At the r2SCAN+rVV10 level, the (110) facet of tetragonal sodium thiophosphate (P-421c) shows a surface energy of 0.46 J/m2.
According to PBEsol+DMFT at 600 K with a fixed double counting, Hf6Co8Be15 (R3m) (double counting: fixed, bands: pbesol, kelvin: 600) has a magnetic ions' share of the states at the poorer edge of the gap by DMFT, taken as 0 if there is no gap or a wide band sets it of 0.00 %.